{"compound": "F₄FeLi", "space_group": "I4₁md, #109", "method": "PBE0", "formation energy from the elements [eV/atom]": -2.82}
{"compound": "F₁₃K₃Pd₄", "space_group": "I4/mmm, #139", "method": "DFT-r2SCAN", "formation energy from the elements [eV/atom]": -1.93}
{"compound": "In₄KPt", "space_group": "P4/mmm, #123", "method": "DFT-r2SCAN", "formation energy from the elements [eV/atom]": -0.27}
{"compound": "CoK₂O₂", "space_group": "Pnma, #62", "method": "r2SCAN+rVV10", "formation energy from the elements [eV/atom]": -1.30}